DFT results

According to r2SCAN+rVV10, the reaction Ag(hfac)* → Ag vacancy + Ag(hfac)(g) at a top Ag atom (originally bonded to 4 Cl) on AgCl(100) slab (in-plane supercell area: 1.81 nm2) (remark: not checked against measurements; includes a rearrangement of the surface; the whole slab distorted, so it may not be the real surface) has an E_des(etch product) of 2.64 eV. At the RPBE//r2SCAN+rVV10 level, the reaction AlH3* → Al vacancy + AlH3(g) at a top Al atom (originally bonded to 6 F) on α-AlF3(01-12) at its sixfold site (1.92 nm² cell) (remark: not checked against measurements) shows an E_des(etch product) of 2.79 eV. According to r2SCAN+rVV10, the reaction FeCl3* → Fe vacancy + FeCl3(g) at a top Fe atom (originally bonded to 5 F) on FeF3(01-12) at its fivefold site (1.33 nm² cell) (remark: not checked against measurements; a state may be metastable) has an E_des(etch product) of 2.76 eV. According to HSE06-D3(BJ)//r2SCAN+rVV10, the reaction Hf(OiPr)4* → Hf vacancy + Hf(OiPr)4(g) at a top Hf atom (originally bonded to 4 O and 3 Cl) on HfO2(-111) (monoclinic, chlorinated surface, 9.2 Cl/nm²) (in-plane supercell area: 1.31 nm2) (remark: not checked against measurements; a state may be metastable; includes the strain of a crowded layer; may include a rearrangement of the surface) has an E_des(etch product) of 2.44 eV. At the ωB97M-V//r2SCAN+rVV10 level, the reaction Ga(dmae)2* + F* → Ga vacancy + GaF(dmae)2(g) (dmae = 2-dimethylaminoethoxide) at a top Ga atom (originally bonded to 5 F) on GaF3(01-12) surface at its five-coordinated site (in-plane supercell area: 2.01 nm2) (remark: not checked against measurements; a state may be metastable) shows an E_des(etch product) of 5.84 eV. At the ωB97M-V//r2SCAN+rVV10 level, the reaction HfBr3* + F* → Hf vacancy + HfFBr3(g) at a top Hf atom (originally bonded to 6 F; already out on the surface, 6.3 Å from its lattice site) on fluorinated (-111)-oriented slab of monoclinic HfO2 with 18.3 × 10¹⁴ fluorine atoms per cm² (1.31 nm² supercell with the surface rebuilt) (remark: not checked against measurements; the surface has many rebuilt forms, and lower ones may exist; the surface is metastable, as it has a lower form) shows an E_des(etch product) of 2.67 eV. At the ωB97M-V//r2SCAN+rVV10 level, the reaction Hf(hfac)3* + F* → Hf vacancy + HfF(hfac)3(g) at a top Hf atom (originally bonded to 6 F) on HfF4(-111) (1.78 nm² cell) (remark: not checked against measurements; a state may be metastable) shows an E_des(etch product) of 3.06 eV. At the rev-vdW-DF2//r2SCAN+rVV10 level, the reaction AlCl3(NMe3)* + 3 H* (on O) → Al vacancy holding 3 H + AlCl3(NMe3)(g) at a top Al atom (originally bonded to 3 O) on bare alpha-Al2O3(0001) (in-plane supercell area: 1.37 nm2) (remark: not checked against measurements; a state may be metastable) shows an E_des(etch product) of 2.12 eV. According to r2SCAN+rVV10, the reaction Zr(NMe3)* + 4 F* → ZrF4(NMe3)(g) at the added Zr atom (originally bonded to 6 F) on β-ZrF4(100) decorated with a single ZrF4 unit (in-plane supercell area: 1.54 nm2) (remark: not checked against measurements) has an E_des(etch product) of 2.38 eV. According to rev-vdW-DF2//r2SCAN+rVV10, the reaction Zn(THF)* + 2 F* → Zn vacancy + ZnF2(THF)(g) at a top Zn atom (originally bonded to 5 F) on ZnF2(110) (1.65 nm² cell) (remark: not checked against measurements) has an E_des(etch product) of 3.66 eV. According to ωB97M-V//r2SCAN+rVV10, the reaction YCl3(THF)2* + 3 H* (on O) → Y vacancy holding 3 H + YCl3(THF)2(g) at a top Y atom (originally bonded to 5 O) on clean bixbyite Y2O3(111) (in-plane supercell area: 1.94 nm2) (remark: not checked against measurements; a state may be metastable) has an E_des(etch product) of 6.45 eV. According to HSE06-D3(BJ)//r2SCAN+rVV10, the reaction Ti(CH3COO)4* + 4 H* (on O) → Ti vacancy holding 4 H + Ti(CH3COO)4(g) at a top Ti atom (originally bonded to 5 O) on bare anatase TiO2(101) (1.55 nm² cell) (remark: not checked against measurements; a state may be metastable; the last uptake includes an O atom's return to its site) has an E_des(etch product) of 4.05 eV. According to ωB97M-V//r2SCAN+rVV10, the reaction Mn(CH3COO)2* → Mn vacancy + Mn(CH3COO)2(g) at a top Mn atom (originally bonded to 5 Cl) on MnCl2(10-14) slab (in-plane supercell area: 1.58 nm2) (remark: not checked against measurements) has an E_des(etch product) of 3.18 eV. According to HSE06-D3(BJ)//r2SCAN+rVV10, the reaction In(tfac)3* → In vacancy + In(tfac)3(g) (tfac = trifluoroacetylacetonate) at a top In atom (originally bonded to 6 F) on InF3(01-12) slab (in-plane supercell area: 1.17 nm2) (remark: not checked against measurements; a state may be metastable; crowded by its periodic images) has an E_des(etch product) of 2.32 eV. At the HSE06-D3(BJ)//r2SCAN+rVV10 level, the reaction Cu(PF3)* + 2 Cl* → Cu vacancy + CuCl2(PF3)(g) at a top Cu atom (originally bonded to 4 Cl) on CuCl2(001) slab (in-plane supercell area: 1.67 nm2) (remark: not checked against measurements; a lower magnetic state may exist; a state may be metastable; its electronic state is in doubt) shows an E_des(etch product) of 2.47 eV. At the HSE06-D3(BJ)//r2SCAN+rVV10 level, the reaction Ni(NMe2)* + Cl* → NiCl(NMe2)(g) at the added Ni atom (originally bonded to 4 Cl) on NiCl2(10-14) carrying one additional NiCl2 formula unit (in-plane supercell area: 1.44 nm2) (remark: not checked against measurements) shows an E_des(etch product) of 1.79 eV. According to ωB97M-V//r2SCAN+rVV10, the reaction Sn(OiPr)4* → Sn vacancy + Sn(OiPr)4(g) at a top Sn atom (originally bonded to 5 O and 1 F) on fluorinated (110) face of rutile-phase SnO2 carrying 9.3 fluorine atoms per square nanometer (in-plane supercell area: 1.29 nm2) (remark: not checked against measurements; a state may be metastable; crowded by its periodic images; sensitive to the slab's thickness) has an E_des(etch product) of 3.35 eV. According to RPBE//r2SCAN+rVV10, the reaction La(OCH3)* + 2 Cl* → La vacancy + LaCl2(OCH3)(g) at a top La atom (originally bonded to 8 Cl) on LaCl3(10-10) slab (in-plane supercell area: 1.96 nm2) (remark: not checked against measurements) has an E_des(etch product) of 2.00 eV. According to RPBE//r2SCAN+rVV10, the reaction Cu(HCOO)* → Cu vacancy + Cu(HCOO)(g) at a top Cu atom (originally bonded to 3 Cl) on CuCl(110) slab (in-plane supercell area: 1.60 nm2) (remark: not checked against measurements; the whole slab distorted, so it may not be the real surface) has an E_des(etch product) of 1.34 eV.